formula	space group	system	method	remark	result
Ba1 Ge1 P2 S8	C2/m, monoclinic	-	MACE-MPA-0 (machine-learned potential)	-	softest optical mode frequency at q = 0 (negative if unstable) -41.77 cm-1
A15 vanadium-gallium	Pm-3n, cubic	-	DFT (r2SCAN)	-	softest optical mode frequency at q = 0 (negative if unstable) 98.94 cm-1
In5 N2 P3	R3m, rhombohedral	-	PET-MAD-S 1.6+D3(BJ) (machine-learned potential)	-	softest optical mode frequency at q = 0 (negative if unstable) 37.56 cm-1
As1 In3 P1 Sb1	C2221, orthorhombic	-	PET-OMAD-S (machine-learned potential)	-	softest optical mode frequency at q = 0 (negative if unstable) 43.13 cm-1; direction-averaged lattice contribution to the thermal conductivity at room temperature 9.470 W/m-K; mean phonon thermal conductivity κ_ph at room temperature, excluding phonon-isotope scattering 9.491 W/m-K
AuCu I	-	uniaxial strain ε = +2% along [110]	hybrid DFT (HSE06)	doubtful: it relaxed to a cell whose proportions differ from the given one's by over 8%	softest optical mode frequency at q = 0 (negative if unstable) 125.5 cm-1
KIrTe2	P63/mmc	-	MACE-MPA-0+D3(BJ) (machine-learned potential)	-	softest optical mode frequency at q = 0 (negative if unstable) 26.50 cm-1
B1 In4 Sb5	Imm2, orthorhombic	-0.5% equibiaxial strain in (001)	PET-OMAD-S (machine-learned potential)	-	softest optical mode frequency at q = 0 (negative if unstable) 30.70 cm-1
Nb1 Pd6 Zn1	P4/mmm, tetragonal	-	DFT (PBEsol)	-	softest optical mode frequency at q = 0 (negative if unstable) 107.9 cm-1; phonon contribution to the basal-plane electrical resistivity at room temperature 16.13 μΩ·cm; c-axis ρ_e-ph at room temperature 33.52 μΩ·cm; EPC constant λ 0.189; electron MFP at room temperature 14.29 nm
Nb6SnBi	Pm-3	-	DFT (PBEsol)	-	softest optical mode frequency at q = 0 (negative if unstable) 85.53 cm-1
Be2 S4 Se1 Zn3	I-4m2, tetragonal	-	hybrid DFT (HSE06)	-	softest optical mode frequency at q = 0 (negative if unstable) 73.51 cm-1
Pd3 Sc2 Sn2	R3m, rhombohedral	-	PET-OMAD-S (machine-learned potential)	-	softest optical mode frequency at q = 0 (negative if unstable) 70.97 cm-1
Se4 W1 Zn1	C2/c, monoclinic	at 3 gigapascals	rVV10	-	softest optical mode frequency at q = 0 (negative if unstable) 29.43 cm-1
IrBr3 (iridium tribromide)	C2/m, monoclinic	-	r2SCAN+rVV10	-	softest optical mode frequency at q = 0 (negative if unstable) 81.12 cm-1
Ag1 Al3 Ti2	Cmmm, orthorhombic	-0.75% equibiaxial strain in (010)	PET-OMat-S (machine-learned potential)	-	softest optical mode frequency at q = 0 (negative if unstable) 103.3 cm-1
Bi1 Ca2 O1 Sb1 Sr2	I4mm, tetragonal	uniaxial strain ε = +2% along [001]	DFT (PBEsol)	-	softest optical mode frequency at q = 0 (negative if unstable) 61.95 cm-1
Heusler HfPd2Sn	Fm-3m, cubic	-0.8% equibiaxial strain in (001)	hybrid DFT (HSE06)	-	softest optical mode frequency at q = 0 (negative if unstable) 93.44 cm-1
BaSiF6 (barium silicofluoride)	Fm-3m, cubic	-	SevenNet-0 (machine-learned potential)	-	softest optical mode frequency at q = 0 (negative if unstable) -47.14 cm-1
Ca1 Ge1 K2 O4	I-4, tetragonal	-	DFT (r2SCAN)	-	softest optical mode frequency at q = 0 (negative if unstable) 65.45 cm-1; average high-frequency dielectric constant 2.688; mean long-wavelength refractive index 1.640; extraordinary minus ordinary refractive index -0.020
VSb2 (vanadium diantimonide)	I4/mcm, tetragonal	-1% equibiaxial strain in (110)	DFT (PBEsol)	-	softest optical mode frequency at q = 0 (negative if unstable) 109.8 cm-1
Cu2Al2SeS3	C2	+1% uniaxial strain along [010]	PET-OMAD-S (machine-learned potential)	-	softest optical mode frequency at q = 0 (negative if unstable) 66.47 cm-1
Cd1 Li2 S3 Se1 Sn1	Cm, monoclinic	-	DFT (PBEsol)	-	softest optical mode frequency at q = 0 (negative if unstable) 63.60 cm-1; average high-frequency dielectric constant 5.601; mean long-wavelength refractive index 2.367
Ti2SiGeO8	I-4m2	on the lattice of Sn2SiGeO8	DFT (r2SCAN)	doubtful: two programs disagree under PBEsol	softest optical mode frequency at q = 0 (negative if unstable) -74.66 cm-1
As1 Au1 Sr1	P-6m2, hexagonal	fixed SrAuP cell	PET-MAD-S 1.6 (machine-learned potential)	-	softest optical mode frequency at q = 0 (negative if unstable) 47.80 cm-1
In2Te5	I4/m	-4.5% biaxial strain in the (001) plane, other dimensions held	HSE12s	-	softest optical mode frequency at q = 0 (negative if unstable) 44.25 cm-1